crystal & space group & case & functional & remark & result \\
\hline
Cs3RbSe2 & Ibam, No. 72 & - & hybrid DFT (HSE06) & - & theoretical density 3.652 g cm⁻³; average nearest-neighbour interatomic distance 3.582 Å; cell length a 8.361 Å; lattice constant b 16.72 Å; length of lattice vector c 8.356 Å \\
LaMg2O6Ta & R-3, No. 148 & +3% uniaxial deformation along [11-20] & DD-RSH-CAM & - & computed E_gap 6.86 eV \\
MgSSeZn & Pm, No. 6 & ε_biax = +1.6% in the (001) plane, all other strains zero & hybrid DFT (HSE06) & - & computed E_gap 3.03 eV \\
B2Fe2Li & I4/mmm, No. 139 & - & hybrid DFT (HSE06) & - & total magnetic moment per atom 0.00 μB/atom \\
FeIr3 & Pm-3m & - & hybrid DFT (HSE06) & - & volume per atom 13.9 Å^3/atom \\
BiCo3 & I4/mmm, No. 139 & - & PET-OMat-S (machine-learned potential) & - & frequency of the lowest Γ-point optical mode (negative values denote imaginary frequencies) 124.0 cm-1 \\
N2Si2Ti3V & P-3m1, No. 164 & in the Ti3VAl2N2 lattice & DFT (r2SCAN) & - & average nearest-neighbour interatomic distance 2.249 Å; ⟨d_NN⟩ (Si site, 12-fold coordination) 2.848 Å \\
Cr3Si-type AlNb3 & - & -1.5% [001] uniaxial strain, lateral dimensions fixed & HISS & doubtful: the cell isn't fully relaxed & electronic density of states near the Fermi level (within about 0.2 eV) 0.782 states/eV per atom; energy difference ΔE with respect to the unstrained lattice -1.148 meV/atom; uniaxial normal stress (compression negative) -1.444 GPa \\